First-principles data

Task: estimate the r2SCAN-D4//ωB97X-D3(BJ) result for the gas-phase dissociative electron attachment e⁻ + PhCN → C7H4N (SMILES N#Cc1[c]cccc1) + H⁻ (parent molecule: benzonitrile) (remark: not checked against measurements).
Answer: Eth (thermochemical, 0 K) 3.95 eV